Calculated properties

Task: estimate the DFT-r2SCAN result for La2NiCu3 (Pmm2).
Answer: mean Bader basin volume (La) 22.5 Å³, mean Bader basin volume (Ni) 19.0 Å³ and mean Bader basin volume (Cu) 19.1 Å³

Task: estimate the DFT-r2SCAN result for Ta7Nb2Rh2 (P-1).
Answer: mean Bader basin volume (Ta) 16.7 Å³, mean Bader basin volume (Nb) 15.9 Å³ and mean Bader basin volume (Rh) 19.8 Å³

Q: What does r2SCAN with spin–orbit coupling give for Rb2Ca2US6 (C2/m)?
A: The valence spin splitting is 0.00 meV, the valence spin splitting coefficient α is 0.00 eV Å, the conduction spin splitting is 0.00 meV and the conduction spin splitting coefficient α is 0.00 eV Å.

Task: estimate the DFT-r2SCAN result for VGe2 (I4/mmm).
Answer: wavelength (dip in reflectance) 660 nm and reflectance (dip in reflectance) 50 %

Task: estimate the DFT-r2SCAN result for NaGd2CuS4 (Cmcm).
Answer: net moment 0.00 μB per atom

Task: estimate the DFT-r2SCAN result for Hf3PdAl3Si2 (P-62m).
Answer: resistivity times mean free path along worst axis 20.2 ×10⁻¹⁶ Ω m²

Q: What does r2SCAN+U+rVV10 give for Mn3Sb5O9I3 (P-1)?
A: The hole density of states mass is 4.8 m_e, the effective density of valence states at 300 K is 2.6e+20 per cm³ and the distance to the next valence band of its spin is 0.01 eV.

Q: What does r2SCAN+rVV10 give for SrNdAuTe3 (Cmcm)?
A: The nearest neighbours (Au–Te) is 2.77 Å, the nearest neighbours (Nd–Te) is 3.17 Å and the nearest neighbours (Sr–Te) is 3.36 Å.

Task: estimate the r2SCAN+rVV10 result for C18F16 (P-1).
Answer: electron density of states mass 21 m_e, effective density of conduction states at 300 K 2.4e+21 per cm³, distance to the next conduction band 1.48 eV, hole mass 11 m_e, hole density of states mass 9.8 m_e and effective density of valence states at 300 K 7.7e+20 per cm³

Q: What does DFT-r2SCAN give for LaY2Ni (P4/mmm)?
A: The nearest neighbours (Y–Ni) is 2.92 Å and the nearest neighbours (La–La) is 3.45 Å.

Task: estimate the DFT-r2SCAN result for Li5GaS4 (P2_1/m).
Answer: shear modulus 16.5 GPa, Young's modulus 42.9 GPa, Poisson ratio 0.30, density 2.30 g/cm³, hydrostatic bulk modulus 35.3 GPa and universal anisotropy index 3.5

Task: estimate the DFT-r2SCAN result for Ca8Y (I4/mmm).
Answer: resistivity times mean free path along worst axis 32.4 ×10⁻¹⁶ Ω m²

Task: estimate the r2SCAN+rVV10 result for C9H16N2O3 (P-1).
Answer: distance to the next valence band 0.00 eV

Q: What does DFT-r2SCAN give for LiLa2ThS5 (Cmc2_1)?
A: The states at the Fermi level per eV per atom of its element (La 5d) is 0.35, the states at the Fermi level per eV per atom of its element (La 4f) is 0.11, the states at the Fermi level per eV per atom of its element (Th 6d) is 0.32, the states at the Fermi level per eV per atom of its element (Th 5f) is 0.22 and the states at the Fermi level per eV per atom of its element (S 3p) is 0.024.

Q: What does DFT-r2SCAN give for Y3Cu2In9 (Immm)?
A: The elastic constant (C11) is 118 GPa, the elastic constant (C12) is 59.3 GPa, the elastic constant (C13) is 40.3 GPa, the elastic constant (C22) is 93.5 GPa, the elastic constant (C23) is 39.8 GPa and the elastic constant (C33) is 115 GPa.

Q: What does DFT-r2SCAN give for CmAuAl4Ge2 (R-3m)?
A: The volume is 20.1 Å³ per atom.